First-principles data

Formula, Symmetry, Case, Functional, Remark, Result
HfCuZn, P31m, "substitutional magnesium on the zinc site, site fraction 1/9", PET-MAD-S 1.6 (machine-learned potential), doubtful: it relaxed to a cell whose proportions differ from the given one's by over 8%, substitution energy E_sub 0.80 eV
Pd₄As, P4̄2₁c, -, OFR2, -, computed E_gap 0.00 eV
Ba₂NbIrO₆, Fm3̄m, "substitutional yttrium on the barium site, site fraction 1/6", vdW-DF-cx, doubtful: it includes the strain energy of another functional's geometry, substitution energy E_sub 1.48 eV
MgFePd₆, P4/mmm, -, PBEsol, -, average volume per atom 14.4 Å^3/atom
Au8ZnAl2, P-1, "(001) surface, 13.2 Å film", PBEsol, -, average nearest-neighbour interatomic distance 2.588 angstrom; film thickness measured between the outermost atomic centers 11.18 angstrom; minimum nearest-neighbour distance 2.514 angstrom
MgAu₂F₈, C2/m, -, vdW-DF3-opt2, -, computed E_g^dir 1.804 eV
CaPdAuGa₂, -, "thin film exposing the (100) face, approximately 8 Å thick, indexed in the ordered unit cell, with Ag on the outermost Au sites", HSE06, -, work function Φ 3.81 eV
Y₂MnNi₄P₃, P4̄m2, -, r2SCAN, -, average DOS within approximately ±0.4 eV of the Fermi level 0.550 states/eV per atom; spin polarisation in the vicinity of the Fermi level -0.38 %; highest spin magnetic moment among all atomic sites 3.607 μB
LiBa3Ta2O9, P-3m1, "neutral Ba vacancy (site 1 of 2), 30-atom cell", LAK, -, average DOS within approximately ±0.4 eV of the Fermi level 0.756 states/eV per atom
SrMo₂Si₂C, P4/mmm, -, HSE06, -, average DOS within approximately ±0.4 eV of the Fermi level 0.281 states/eV per atom
TiNi₅Si, P4/mmm, "neutral nickel-on-titanium antisite, 28-atom supercell, referenced to the pure elements", PET-OMat-S (machine-learned potential), -, defect formation enthalpy ΔH_f 2.32 eV
AgAlO₂, P6₃/mmc, "substitutional platinum on the aluminum site, site fraction 1/8", LDA, doubtful, total magnetization of the cell 0.186 μB; highest spin magnetic moment among all atomic sites 0.074 μB
cubic WO₃, -, "substitutional gallium on the tungsten site, site fraction 1/8", DD-RSH-CAM, "doubtful: the k-mesh, or the interpolation on it, may be too coarse", computed energy of the lowest unoccupied state relative to the highest occupied state 0.460 eV
BaAsF, C2/m, "(010) surface, 6.7 Å thick film", vdW-DF3-opt1, doubtful: it includes the strain energy of another functional's geometry, surface formation energy 0.44 J/m^2
ZnIn₂SnAs₄, I4̄2m, "substitutional phosphorus on the arsenic site, site fraction 1/16", PBEsol, -, computed energy of the lowest unoccupied state relative to the highest occupied state 0.000 eV
TiO₂-II, Pbcn, "substitutional silver on the titanium site, site fraction 1/8", LDA, doubtful: it includes the strain energy of another functional's geometry, substitution energy E_sub 11.25 eV